At the hybrid DFT (HSE06) level, a substitutional Bi impurity (Bi_Na) in bcc elemental sodium (site fraction 1/32) (remark: doubtful: the k-mesh, or the interpolation on it, may be too coarse) shows a density of states within about 0.4 eV of the Fermi energy of 0.442 states/eV per atom.
According to hybrid DFT (HSE06), the neutral Ar interstitial (Ar_i) in SnZr3Te8 (P6_3mc) (supercell of 24 atoms) has a density of states within about 0.4 eV of the Fermi energy of 0.290 states/eV per atom.
According to DFT-PBEsol, P on the N site (P_N) (next to 2 Hf and 4 Y) in HfY4N5 (I4/m) (site fraction 1/15) has a density of states within about 0.4 eV of the Fermi energy of 0.142 states/eV per atom.
According to SOGGA, Zn4Rh2Y (P4_2/mnm) has a density of states within about 0.4 eV of the Fermi energy of 0.442 states/eV per atom.
At the DFT-PBEsol level, a neutral missing Ru atom (v_Ru) in Co3Ir3Ru (P6_3/m) (supercell of 28 atoms) shows a density of states within about 0.4 eV of the Fermi energy of 1.385 states/eV per atom, a spin polarization near the Fermi level of 2.96 % and a max. atomic spin moment m_s of 1.174 μB.
According to DFT-PBEsol, Zn on the Ag site (Zn_Ag) in Sn3AgAu3 (R-3) (site fraction 1/4) has a density of states within about 0.4 eV of the Fermi energy of 0.363 states/eV per atom.
At the hybrid DFT (HSE06) level, a neutral Ca-on-Rh antisite (Ca_Rh) in RhCa2N2 (I4/mmm) (supercell of 25 atoms) shows a density of states within about 0.4 eV of the Fermi energy of 0.402 states/eV per atom.
At the rMS-RPBEl level, a neutral missing Si atom (v_Si) (site 3 of 5) in Si5C3 (P3m1) (supercell of 32 atoms) shows a density of states within about 0.4 eV of the Fermi energy of 0.102 states/eV per atom.